When a Zr atom (bonded to 7 O at 2.00 to 2.33 Å; 3.0 Å from the defect's centre; 1.1 Å into the orthorhombic Hf0.5Zr0.5O2 from the interface) at interstitial H (charge +1; 1.4 Å into the amorphous SiO2 from the interface) in a stack of orthorhombic Hf0.5Zr0.5O2(100) on amorphous SiO2 is calculated with HSE06 (remark: one small model of the interface; the alloy is an ordered stand-in), the ground-state intrinsic atomic orbital charge q_IAO of Zr is 1.67 e.
We ran HSE06 on a Zr atom (bonded to 7 O at 2.08 to 2.40 Å; 6.0 Å into the amorphous ZrO2 from the interface) in a stack of amorphous ZrO2 film on amorphous Al2O3 (remark: one small model of the interface) and found that its ground-state intrinsic atomic orbital charge q_IAO of Zr is 1.59 e.